{"compound": "4H-CSi", "system": "substitutional S impurity at the C site paired with a Si vacancy, 4H polytype, charge +1, spin 3/2, on the hexagonal site of Si and the quasi-cubic site of C, about Cs symmetry, nucleus: C with 4 Si at 1.88 to 1.89 Å, 2.91 Å from the atom with the most spin, mean of 2 alike", "method": "HSE06", "remark": "a state with opposed spins is lower; the ground state is unsure", "A(¹³C) principal value (smallest in magnitude) [MHz]": 4.57, "principal ¹³C hyperfine coupling constant of intermediate magnitude [MHz]": 4.68, "largest-magnitude principal value of the ¹³C hyperfine tensor [MHz]": 9.97, "core-polarization contribution to the ¹³C isotropic hyperfine coupling constant [MHz]": -1.76}